Simulation summary

hexagonal titanium diboride, under uniaxial strain of -2.25% in the [11-20] direction by r²SCAN → lattice parameter c 3.237 angstrom, density ρ 4.594 g/cm^3, mean nearest-neighbour distance 1.933 angstrom, d_min(Ti–first shell) 2.359 angstrom, maximum first-shell Ti–neighbour separation r_max 2.385 angstrom, average transverse strain 0.322 % [lab value: unstrained TiB2 (P6/mmm): density 4.5 g/cm³ (whisker); unstrained TiB2 (hexagonal, P6/mmm): a = 3.03, c = 3.22 Å]
intermetallic HfLi (P4/nmm) by optPBE-vdW → electronic DOS in a window of about ±0.2 eV centered on the Fermi energy 0.579 states/eV per atom
Ge1 P1 W2 (P4mm) by HSE06 → electronic DOS in a window of about ±0.2 eV centered on the Fermi energy 0.285 states/eV per atom, average vF 5.904 10⁵ m/s, Hill-averaged shear modulus GH 173.1 GPa, Young's modulus E in the Hill approximation 420.0 GPa, single-crystal elastic constant C11 431.4 GPa, single-crystal elastic constant C12 169.6 GPa
copper titanium phosphide CuTi2P3 (P-4m2) by PET-OMAD-S (machine-learned potential) → highest Gamma-point phonon wavenumber of the calculated cell 385.2 cm⁻¹
intermetallic ZnInGa3 (Cm) by HSE06 → electronic DOS in a window of about ±0.2 eV centered on the Fermi energy 0.349 states/eV per atom
strontium magnesium copper silicide SrMgCu2Si2 (P-3m1) by r²SCAN → V/N 18 Å³ per atom
intermetallic SrNiLiGa (R3m) by MACE-MPA-0 (machine-learned potential) → single-crystal elastic constant C44 11.95 GPa, Poisson's ratio (Voigt–Reuss–Hill average) 0.298, polycrystalline longitudinal elastic wave velocity vl 3.844 km s⁻¹, S-wave velocity of the polycrystalline material 2.061 km s⁻¹, Debye temperature from elastic constants 246.4 K
MoPd3Zn2 (P4/mmm) by PBEsol → ρ0λ within the basal plane 10.16 10⁻¹⁶ Ω m², out-of-plane (c-axis) ρλ product 12.84 10⁻¹⁶ Ω m², Poisson's ratio (Voigt–Reuss–Hill average) 0.315, polycrystalline longitudinal elastic wave velocity vl 5.309 km s⁻¹, S-wave velocity of the polycrystalline material 2.759 km s⁻¹, Debye temperature from elastic constants 381.2 K
TaVW2 (Imm2) by PBEsol → bulk elastic modulus 257 GPa
Ta2Al3 (P4/m) by r²SCAN → basal-plane ρe-ph at room temperature 26.60 μΩ·cm, ρc (phonon-limited, 300 K) 21.32 μΩ·cm, electron-phonon interaction constant lambda 0.427, electron mean free path at room temperature 6.213 nm
Cd3 Mg3 Se5 Te1 (P3m1), under uniaxial strain of -2.4% in the [0001] direction by r²SCAN → calculated Eg (direct) 1.116 eV
intermetallic Hf2Nb2Ga (I4/mmm) by r²SCAN → out-of-plane (c-axis) ρλ product 19.06 10⁻¹⁶ Ω m²
hcp Al (P63/mmc), +3.6% shear strain between [1-100] and [0001] by HSE06 → electronic DOS in a window of about ±0.2 eV centered on the Fermi energy 0.371 states/eV per atom, average vF 16.15 10⁵ m/s, shear stress 0.646 GPa
Cd1 Hf2 Mg2 O8 Zn1 (Imm2) by PBE0 → Debye temperature from elastic constants 439.7 K
rubidium magnesium antimonide RbMg4Sb3 (P4/mmm) by PET-MAD-S 1.6+D3(BJ) (machine-learned potential) → single-crystal elastic constant C44 10.25 GPa, Poisson's ratio (Voigt–Reuss–Hill average) 0.237, polycrystalline longitudinal elastic wave velocity vl 3.561 km s⁻¹, S-wave velocity of the polycrystalline material 2.090 km s⁻¹, Debye temperature from elastic constants 221.8 K
Al3AsSb2 (P-4m2) by PET-OMAD-S (machine-learned potential) → single-crystal elastic constant C44 39.45 GPa, Poisson's ratio (Voigt–Reuss–Hill average) 0.269, HV (empirical estimate) 4.551 GPa, polycrystalline longitudinal elastic wave velocity vl 4.819 km s⁻¹, S-wave velocity of the polycrystalline material 2.711 km s⁻¹, Debye temperature from elastic constants 299.5 K